Compound, Space group, System, Theory, Remark, Result
transition state of the gas-phase ligand exchange Ti(N(CH3)2)2Cl2 + Si2H6 → TiH(N(CH3)2)Cl2 + CH3N(CH3)SiH2SiH3, -, singlet path, ωB97X-D3(BJ), -, imaginary frequency magnitude 100 cm-1; r_Ti–Si (extra reactant–reactant bond) 2.83 angstrom; MBO of the extra Ti–Si bond between the two reactants 0.20; sum of Hirshfeld charges on the atoms of the first reactant 0.12 e
C, Fd-3m, "Cd on C's site, charge -1, spin 1/2, about C3v symmetry, nucleus: C with 4 C at 1.52 to 1.54 Å, 3.67 Å from the atom with the most spin, mean of 3 alike", r2SCAN on HSE06 geometries, in a test radical the isotropic part was over 25% off the all-electron value, isotropic HFCC for ¹³C 7.42 MHz; ¹³C anisotropic hyperfine parameter b (A∥ = a + 2b) 1.37 MHz
bare (111)-oriented Rh, -, "band of the C-C stretch of CH bonded to two C and Rh (mixed with the bend of CH bonded to two C and Rh; the highest in wavenumber of 3 such; 2 modes per cell) at the reacting site after the step RuCp2 → Ru(C5H5)* + C5H5*, 1.0 nm² cell", r2SCAN+rVV10, such values missed their lab check in r2SCAN+rVV10; the product may have lower forms, position of the band's lowest-lying mode in the harmonic approximation 1285 cm-1; highest harmonic normal-mode frequency within the band 1315 cm-1
SiHF2* on Si-terminated Mo5Si3(110), -, -, r2SCAN+rVV10//rev-vdW-DF2, the same calculation in rev-vdW-DF2 missed its lab check, "reaction energy to form it from the gases HF, SiH4 and H2 -4.05 eV"
amorphous indium gallium zinc oxide with an atomic ratio of In:Ga:Zn = 1:4:1, -, "Zn atom (bonded to 4 O; 3.59 Å from the defect) at an O vacancy (charge +2; the missing O was bonded to 1 In and 3 Ga; nearest metals Ga at 2.1 Å, Ga at 2.2 Å, Ga at 2.3 Å, In at 2.5 Å and Ga at 3.1 Å)", DFT (r2SCAN), "such values missed their lab check; a learned potential made the glass; includes a lasting rearrangement of the glass; the sign means little, as η is near 1", zinc-67 quadrupolar coupling C_Q 14.6 MHz; quadrupolar asymmetry 0.95
O-modified Al(111) (4.8 O nm⁻² added to the bare surface), -, "recoil ejection of Al from the surface, kick along the outward normal to the Al atom, which has 8 Al-Al and 2 Al-O bonds to the surface and lies 0.70 Å below the highest atom, 0.83 nm² cell at 0 K, one trajectory after a recoil of 6.754 eV", r2SCAN molecular dynamics, -, potential energy change at 66.42 fs 4.52 eV; potential energy change at 83.76 fs 5.13 eV; potential energy change at 104.76 fs 5.32 eV; potential energy change at 128.76 fs 5.58 eV
reaction Ru(CH2CHCHCH2)(PhEt)* → Ru(PhEt)* + CH2CHCHCH2* on Ru(10-15) precovered with 1.2 PhEt per nm², -, "1.69 nm² cell, PhEt: ethylbenzene", harmonic transition-state theory on r2SCAN+rVV10//rev-vdW-DF2, "the same calculation in rev-vdW-DF2 missed its lab check on clean surfaces' barriers; an adsorbate's ring lies on the surface, and has nearly left its metal; the barrier may be too high, as the path starts above the reactants' lowest state; the saddle has no imaginary mode on a rigid slab; may be too fast, as any rise to the separated fragments isn't counted", lg(k_fwd/s⁻¹) at 200 °C 4.8; lg(k_fwd/s⁻¹) at 300 °C 6.3; lg(k_fwd/s⁻¹) at 400 °C 7.3
the reaction AlH(iPr-amd)* → Al(iPr-amd)* + H* on Al-terminated Ni2Al3(10-11), -, "iPr-amd: N,N'-diisopropylacetamidinate", rev-vdW-DF2, this method missed its lab check, activation energy from the adsorbed reactant 0.82 eV
w-AlN, -, "Ir incorporated on the Al sublattice, net spin 1 μB at charge +1 and 2 μB at charge 0", DD-r2SCAN, -, "generalized coordinate change ΔQ, charge states +1/0 1.40 amu^½ Å; peak atomic displacement for the +1/0 charge-state pair 0.12 angstrom"
gas-phase oxidative addition Ru(C2H5)Cp(CO) + HF → RuH(C2H5)CpF(CO), -, -, ωB97X-D3(BJ), -, entropy of the singlet transition state relative to the separated reactants at 298 K and 1 bar -136.6 J/(mol K); change in zero-point energy on going from the free reactants to the singlet transition state 1.0 kJ mol⁻¹
In2O3 in the amorphous phase, -, "O atom (bonded to 4 In; 2.54 Å from the defect) at an O vacancy (charge +2; the missing O was bonded to 4 In; nearest metals In at 2.2 Å, In at 2.6 Å, In at 2.7 Å, In at 2.8 Å and In at 3.6 Å)", DFT (r2SCAN), such values missed their lab check; a learned potential made the glass; includes a lasting rearrangement of the glass, ¹⁷O quadrupolar coupling constant C_Q -1.78 MHz; quadrupolar asymmetry 0.65
zincblende SiC, -, "Zn incorporated on the Si sublattice, net spin 1 μB at charge -1 and 0 μB at charge -2", DFT (r2SCAN), such energies were too low in their lab check, vertical photoluminescence energy for electron capture at charge -1 0.35 eV; vertical photoionization energy for hole emission from charge state -1 1.37 eV
"atomic N adsorbed on zinc-blende ZnS(110), with one H2S for each top Zn, a third of them split into SH and H", -, coverage 0.82 per nm², ωB97M-V//r2SCAN+rVV10, "not checked against measurements; the surface is metastable, as it has a lower form; at best metastable, as a reacted form is lower in r2SCAN+rVV10", E_ads (negative for stable adsorption) -1.99 eV; adsorption energy referenced to half a gas-phase N2 molecule 3.01 eV
"Si(100)-(2×1), with one F on each dimer atom", -, "etch step (*Si)2(*SiF)SiF + CF2(g) → (*Si)(*SiF)SiF-CF2-*Si (CF2 inserting into the Si-Si back bond), 1.18 nm² cell", HSE06-D3(BJ)//r2SCAN+rVV10, "its k-points omit Γ, so the gap may be too wide", "computed pre-reaction bandgap of the thin slab with surface states 1.88 eV; vacuum-aligned HOMO level of the starting slab -7.13 eV; E_LUMO − E_vac of the slab before reaction -5.25 eV; computed energy gap Eg of the thin slab with its surface states at the transition state 1.72 eV; computed post-reaction thin-slab bandgap (products adsorbed, surface states included) 2.02 eV"
NO adlayer on the Al/Ru-terminated RuAl(110) surface, -, 1.01 nm² cell, RPBE//rev-vdW-DF2, not checked against measurements; at best metastable in rev-vdW-DF2, "coverage-averaged adsorption energy at 9.9/nm², per adsorbate, negative when stable -1.90 eV; coverage-averaged adsorption energy at 15.8/nm², per adsorbate, negative when stable -0.85 eV"
amorphous indium gallium zinc oxide with an atomic ratio of In:Ga:Zn = 4:1:1, -, "O atom (neighbours Ga at 1.83 Å (which has 4 O), In at 2.06 Å (5 O), In at 2.11 Å (5 O); 2.66 Å from the defect) at an O vacancy (charge +2; the missing O was bonded to 2 In and 1 Ga; nearest metals In at 2.3 Å, Ga at 2.6 Å, In at 2.8 Å, Zn at 3.0 Å and In at 3.8 Å), 1 eV broadening, energy scale calibrated to ZnO's measured peak", LAK with a full core hole on r2SCAN geometries, such values missed their lab check; a learned potential made the glass, O K-edge absorption onset at a cross section of 0.25 Mb 531.64 eV; absorption-weighted mean photon energy ⟨E⟩ at the O K edge from 528 to 548 eV 538.36 eV; O K-edge XANES peak energy (peak 1 of 3) 533.3 eV; O K-edge absorption peak energy (2nd of 3 peaks) 537.1 eV; O K-edge absorption peak energy (3rd of 3 peaks) 539.1 eV
MoCl5* on bixbyite Y2O3(111) fluorinated with 3.1 bridging F per nm², -, "coverage 0.52 per nm², intact", RPBE-D3//r2SCAN+rVV10, not checked against measurements, E_ads (negative for stable adsorption) -2.76 eV
supported In_4 cluster on θ-TaN(0001) terminated by a complete NH layer at the next N positions, -, unreacted with the surface, DFT-PBEsol, the same calculation in r2SCAN+rVV10 missed its lab check; an idealized termination, "total energy difference, heaped or upright configuration minus flat-lying configuration -0.01 eV"
gas-phase dissociation GaMe2(iPr-amd) → GaMe(iPr-amd) + CH3, -, "iPr-amd: N,N'-diisopropylacetamidinato", B2GP-PLYP-D3(BJ)//ωB97X-D3(BJ), not checked against measurements, bond dissociation energy at 0 K 3.31 eV
ordered Hf0.5Zr0.5O2, Pc, "Y incorporated on the Zr sublattice neighboring an O vacancy, an ordered alloy, in its lowest form at each charge", DD-r2SCAN, not checked against measurements, trap level Et − Ev (0/+) 4.20 eV; linear pressure coefficient of ε(+1/0) − E_VBM -6 meV/GPa; ∂(E_CBM − ε(+1/0))/∂P 19 meV/GPa
heavily doped InGaZnO4 (R3m) in which 1.4×10²¹ vanadium atoms per cm³ replace 11.1% of the zinc atoms, -, "crystal with Ga and Zn in separate layers, periodic array of neutral dopants, at the undoped r2SCAN lattice, no spin-orbit coupling", LAK on r2SCAN geometries, not checked against measurements, Fermi level relative to the conduction band minimum 1.271 eV
monoclinic Ga2O3, -, "Be incorporated on the Ga sublattice neighboring a Ga vacancy, charge -1, spin 1/2, on the Ga site with 4 O at a mean 1.84 Å and the Ga site with 6 O at a mean 2.00 Å, about C1 symmetry, nucleus: O with 1 O at 1.30 Å and 1 Ga at 1.97 Å, 1.3 Å from the atom with the most spin", PBEsol on HSE06 geometries, this charge is never the stable one; the ground state is unsure, ¹⁷O isotropic hyperfine coupling constant -19.8 MHz; electron–nuclear dipolar coupling constant T for ¹⁷O (A∥ = A_iso + 2T) -72.9 MHz; nuclear quadrupole coupling constant of ¹⁷O -12.9 MHz; ∫(ρ↑ − ρ↓) dV over the atom's Voronoi cell 0.427 electrons
perovskite-type BaTiO3/BaZrO3 superlattice with (110) interfaces, -, "2 and 2 cation planes in turn, stress-free, space group Pma2, pseudocubic axes a ≤ b, single domain at 0 K and fixed strain", DFT (LDA), "the same calculation in r2SCAN+rVV10 missed its lab check; the cell is polar, so this may be a frozen ferroelectric's response", k value normal to the layers between fields of ±1 MV/cm 74.3; change in cross-plane polarization from 0 to 1 MV/cm 6.49 μC/cm²; stored energy density U at 1 MV/cm along the stacking direction 3.21 J/cm³
ScF3(100) at its fivefold site, -, "ligand transfer F* + Ga(CH3)3 → CH3* + GaF(CH3)2, which hands CH3 to a top Sc atom (originally bonded to 5 F), 1.62 nm² cell", r2SCAN+rVV10, -, "ZPE correction to the activation energy from the adsorbed state -0.05 eV; zero-point correction to the apparent activation barrier, measured from the separated reactants -0.02 eV; zero-point correction to the adsorption energy before reaction 0.03 eV; zero-point vibrational energy correction to the overall reaction energy, separated reactants to separated products -0.04 eV"
theta-Al2O3, C2/m, "Ga on Al's site next to Hf on Al's site, charge 0, spin 1/2, on the Al site with 4 O at a mean 1.77 Å and the Al site with 6 O at a mean 1.93 Å, about C1 symmetry", hybrid DFT (HSE06), this charge is never the stable one, summed spin population Σρ(Al) 0.11 electrons; summed spin population Σρ(Ga) 0.17 electrons; summed spin population Σρ(Hf) 0.33 electrons; summed spin population Σρ(O) 0.40 electrons
amorphous Ga-Zn oxide (Ga:Zn = 1:1), -, "O atom (bonded to 1 Ga and 3 Zn; 3.28 Å from the defect) at an O vacancy holding one H (charge +1; as H on metal; the missing O was bonded to 1 Ga and 2 Zn; nearest metals Zn at 1.7 Å, Zn at 2.0 Å, Ga at 2.9 Å, Ga at 3.0 Å and Ga at 3.4 Å)", HSE06 on r2SCAN geometries, such values missed their lab check; a learned potential made the glass, ¹⁷O quadrupolar coupling constant C_Q -3.38 MHz
amorphous In-Ga oxide (In:Ga = 1:5), -, "O atom (neighbours Ga at 1.86 Å (which has 5 O), Ga at 1.89 Å (3 O), In at 2.11 Å (5 O); 2.44 Å from the defect) at an O vacancy (charge 0; the missing O was bonded to 3 Ga; nearest metals Ga at 1.4 Å, Ga at 1.6 Å, Ga at 2.8 Å, Ga at 3.2 Å and Ga at 3.4 Å)", DFT (r2SCAN), not checked against measurements; a learned potential made the glass; with the core hole its sign may differ, "initial-state O 1s core-level binding energy shift relative to the O average in the defect-free film 0.01 eV; initial-state contribution to the O 1s binding energy shift, referenced to the same atom with no defect present 0.51 eV"
three-Hf-backed O dangling-bond trap near the amorphous HfO2/single-layer WS2 interface, -, "1.8 Å into the amorphous HfO2 from interface 1, total charge 0, reaction: O-H + H′2 → O-H′ + HH′", HSE06+D3(BJ), "one path at one site in one model; an end point may not be fully relaxed; more than one step, with one saddle converged; not checked against measurements", reverse activation energy 1.06 eV
surface site with coordination number 5 on α-AlF3(01-12), -, "ligand transfer F* + AlCl(CH3)2 → CH3* + AlFCl(CH3), which hands CH3 to a top Al atom (originally bonded to 5 F), 1.92 nm² cell", rev-vdW-DF2//r2SCAN+rVV10, r2SCAN+rVV10 missed its lab check on barriers; a higher saddle may lie on the way; a lower path may exist; the saddle may be that of another motion, "activation energy Ea, referenced to the adsorbed state 0.75 eV; ETS relative to the separated reactants -1.14 eV; barrier for the reverse step, starting from the adsorbed products 0.45 eV"
Ni2Si, Pnma, "randomly distributed F_Ni substitutional defects, 6.2 per 100 lattice sites, or 9% of the Ni sites", r2SCAN on PBEsol geometries, many defects may have changed form on relaxing, N(EF) 0.38 states/(eV atom)
SiO2 on the (001) surface of Si0.75Ge0.25 constrained in plane to the silicon lattice, -, Si atom (bonded to 3 O at 1.63 to 1.65 Å and 1 Si at 2.38 Å; 2.2 Å from the defect's centre; 0.1 Å into the amorphous SiO2 from the interface) at a Si vacancy (charge 0; 2.0 Å into the Si0.75Ge0.25 from the interface) in a stack, r2SCAN ΔSCF on HSE06 geometries, atoms' shifts narrowly missed their lab check; one small model of the interface; the alloy is an ordered stand-in; atoms move off their sites; the frozen core made Si's shifts 12% too large in test molecules; includes this model's interface dipole, Si 2p binding energy minus its average over interior sites of the Si0.75Ge0.25 without the defect 2.97 eV
BaTiO3, P4mm, "tetragonal perovskite structure, in shear on (011) along [100], other stresses relaxed", DFT-PBEsol, "not checked against measurements; in r2SCAN the structure is unstable, or nearly so, even before it's strained; the structure may change to another form before the highest stress; earlier instabilities weren't tested", shear strain (engineering) at peak stress 17.5 %